With r2SCAN meta-GGA, we obtain for Hg2SSe (space group P3m1) a unit-cell parameter a of 4.286 Å and a c of 7.021 Å. Calculations on YGa3Al2 (space group P-3m1) with r2SCAN+SOC yield a mean density of states in a window of roughly ±0.2 eV centred on EF of 0.195 states/eV per atom. Calculations on a two-dimensional (2D) nanosheet of Mo2S3Te (space group Pmc2_1) (1 layer thick) with r2SCAN+rVV10 yield a formation energy per atom of -0.78 eV per atom. With AM05, we obtain for GaAgSTe (space group I2_12_12_1) a formation energy per atom of -0.31 eV per atom. With TM, we obtain for a (11-20)-oriented Y4LaSe5 surface (space group R-3m) (d_slab = 8.1 Å) a mean density of states in a window of roughly ±0.2 eV centred on EF of 0.659 states/eV per atom. Calculations on Bi3Mg2Sr4P (space group Cm) with PBEsol+D3(BJ) (remark: doubtful: it includes the strain energy of another functional's geometry) yield a formation energy referenced to the Cmc21 phases of Sr2MgBi2 and Sr2MgP2 of 19.61 meV per atom. In the lab, NiFeGe (P63/mmc) shows a = 4.016, c = 5.082 Å (MnGeNi type, hexagonal). With r2SCAN meta-GGA, we obtain for NiFeGe (space group P6_3/mmc) (remark: not the ground state) a unit-cell parameter a of 4.069 Å, a c of 5.073 Å, a ρ of 8.547 g/cm3, a mean nearest-neighbor separation of 2.411 Å and a minimum nearest-neighbour distance of 2.349 Å. With r2SCAN meta-GGA, we obtain for a neutral Pd vacancy defect (v_Pd) (next to 8 Pd and 4 Ti) in BiPd6Ti (space group P4/mmm) (periodic cell with 32 atoms) a mean outward relaxation of the nearest neighbours around the defect of -0.076 Å and a maximum host-atom displacement of 0.126 Å. With r2SCAN meta-GGA, we obtain for Sn2Pt9Co (space group P4/mmm) (remark: not the ground state) a unit-cell parameter a of 3.975 Å and a c of 11.95 Å. Calculations on a Sc dopant on a Zr site (Sc_Zr) (3-fold site) in AlZr3C2 MAX phase (4.17% Sc doping) with HSE06 hybrid DFT yield a mean density of states in a window of roughly ±0.4 eV centred on EF of 0.227 states/eV per atom. With r2SCAN meta-GGA, we obtain for AuCu3-type YTl3 (space group Pm-3m) a formation energy per atom of -0.31 eV per atom. With SevenNet-0+D3(BJ) (machine-learned potential), we obtain for δ-phase Zr3Y4O12 a volume per atom of 13.0 A^3/atom. Calculations on Ta3V2Ni (space group Cmmm) with GGA-PBEsol yield a volume per atom of 14.8 A^3/atom. With r2SCAN meta-GGA, we obtain for GaFeZr4 (space group P4/mcc) a mean density of states in a window of roughly ±0.4 eV centred on EF of 1.079 states/eV per atom. With MS0, we obtain for an As dopant on a Se site (As_Se) (next to 1 Nb and 2 Zr) in a sheet of NbZr2Se6 (substitution level 1/18) (remark: doubtful) a mean density of states in a window of roughly ±0.4 eV centred on EF of 0.332 states/eV per atom. Calculations on a Sb dopant on a Mg site (Sb_Mg) (site 3 of 3) in Zn5Mg3O8 (space group R3m) (substitution level 1/9) with HSE06 hybrid DFT (remark: doubtful: it includes the strain energy of another functional's geometry) yield an energy of substitution of 6.60 eV.